Simulation summary

[hybrid DFT (HSE06)] a-InGaZnO₄ containing one V_O, mean over 3 sites with 1 Ga + 2 Zn around the O site (remark: a learned potential made the glass; probably too shallow; leaves out levels buried in the valence band; some of its traps are shallow in r2SCAN, and may ionise in a larger cell): occupied KS defect level relative to the CBM, charge state 0 = -1.22 eV
[r2SCAN+rVV10//rev-vdW-DF2] AlHF₂* → AlHF* + F* on the Al-terminated Al₃Ta(110) surface (remark: this method puts whole depositions too far uphill): surface reaction energy ΔE, each adsorbate in its own cell = 0.83 eV
[B2GP-PLYP-D3(BJ)//ωB97X-D3(BJ)] the gas-phase dissociative electron attachment e⁻ + AlBr3(C2H4) → AlBr2(C2H4)⁻ + Br (remark: not checked against measurements): thermodynamic threshold (T = 0 K) = 1.54 eV
[PBEsol ΔSCF on r2SCAN geometries] zinc-blende GaAs [F-43m], Si on As's site next to a vacancy of Ga, charge -2, atom: Ga with 1 Si at 2.40 Å and 3 As at 2.45 to 2.50 Å, 2.4 Å from the defect (remark: such values missed their lab check, which had only other elements; one k-point can split like atoms by about 0.3 eV): Ga 2p core-level shift relative to the perfect crystal = -0.62 eV